HSE06 hybrid DFT gives Cu2GaAlS4 [I-4] (-1.5% uniaxial strain along [110]) a c lattice constant of 10.58 Å, a D_calc of 3.924 g/cm3, a mean nearest-neighbor separation of 2.276 Å, a minimum first-shell distance around S of 2.257 Å, a maximum distance from S to its first-shell neighbors of 2.323 Å and a mean transverse normal strain of 0.242 %.
HSE06 hybrid DFT gives BaCaRuBO6 [F-43m] (remark: not the ground state) a D_calc of 6.125 g/cm3, a mean nearest-neighbor separation of 1.968 Å, a cell length a of 7.476 Å and a ⟨d⟩ from the B site to its 6 NNs of 1.775 Å.
r2SCAN meta-GGA predicts that RuCoPbO6 [P312] has a V/N of 12.0 Å³ per atom.
SevenNet-l3i5 (machine-learned potential) predicts that Ti3Mn5Co3Zn [P3m1] has a minimum optical phonon frequency ω_min at the Γ point (imaginary modes negative) of 57.84 1/cm.
r2SCAN+D3(BJ) gives Mg3La2LuN3O3 [C2/m] an average electron effective mass of 0.35 m_e.
DFT (PBE) predicts that TaNiB2 [Pnma] has a total magnetic moment per atom of 0.00 μB/atom.
EAM (force field) gives FePtCo14 [Amm2] an incompressibility of 183 GPa.
RS-DDH predicts that PbB2Te4 [I422] has a calculated min. direct gap of 1.452 eV.
DFT-LDA gives PbCd2ZnSe4 [P1] (P1 order with 54% unlike pairs) (remark: doubtful: it includes the strain energy of another functional's geometry) an energy difference ΔE with respect to the Cm arrangement having 46% dissimilar-atom pairs of -22.64 meV atom⁻¹.
PET-OMat-S (machine-learned potential) predicts that Ta4V [I4/m] has a minimum optical phonon frequency ω_min at the Γ point (imaginary modes negative) of 93.08 1/cm.
PET-OMat-S (machine-learned potential) predicts that HfPd [P4/nmm] (-1.5% equibiaxial strain in (110)) has a V/N of 18.1 Å³ per atom.
r2SCAN meta-GGA gives TaVAl6 [Amm2] an E_f of -0.35 eV/atom.
DFT (PBEsol) predicts that MnFe3N4 [P-43m] has a reflectance R at λ = 589 nm of 64.73 % and a n at 193 nm of 1.276.
r2SCAN meta-GGA predicts that BeAg2GeSe4 [Ama2] has a D_calc of 5.425 g/cm3, a mean nearest-neighbor separation of 2.343 Å, a cell length a of 8.548 Å, a b of 8.230 Å and a c lattice constant of 10.67 Å.
r2SCAN meta-GGA predicts that Ti3MoSi4 [Pmmm] (+1.5% equibiaxial strain in (001)) has a maximum distance from Ti to its first-shell neighbors of 2.891 Å and a strain perpendicular to the (001) plane of -1.411 %.
DFT (PBEsol) gives ZnGaF5 [Immm] (under uniaxial strain of +3% in the [100] direction, other dimensions fixed) an average electron effective mass of 0.41 m_e.
r2SCAN meta-GGA predicts that MgAl2Se2S2 [P-4] has an average electron effective mass of 0.50 m_e.
TPSS gives LaTa2Ge2 [I4/mmm] a DOS near E_F (about ±0.2 eV) of 0.333 states/eV per atom.
rSCAN gives Sc2Rh4CdAl [P4/mmm] (lattice fixed to that of Sc2Rh4TlAl) a calculated band gap of 0.00 eV.
r2SCAN meta-GGA gives Pb4SSe2Te [C2/m] (+1.5% biaxial strain in the (001) plane, other dimensions held) a mean nearest-neighbor separation of 3.097 Å, a minimum first-shell distance around S of 3.071 Å and a maximum distance from S to its first-shell neighbors of 3.081 Å.
DFT (PBEsol) gives K2LaSbTe3S [Pm] (remark: doubtful) a m_h* (harmonic average over directions) of 1.019 m_e.
CHGNet 0.3.0 (machine-learned potential) gives InHfTi2N4 [P2/m] (+6.75% shear strain between [001] and [010]) a strain energy E_s of 5.536 meV atom⁻¹ and a shear stress τ of 2.439 GPa.
PBEsol+DMFT gives Zr2CoNiBi2 [P-4m2] a highest long-lived on-site d-electron moment in the paramagnetic (PM) phase of 0.097 Bohr magnetons, a largest instantaneous d-shell magnetic moment of 1.365 Bohr magnetons and a quasiparticle mass enhancement of 1.073.
PET-MAD-S 1.6+D3(BJ) (machine-learned potential) gives MgCd2Zn3S6 [P3m1] (P3m1 ordering, 21% unlike pairs) a Debye characteristic temperature from elastic data of 282.8 K.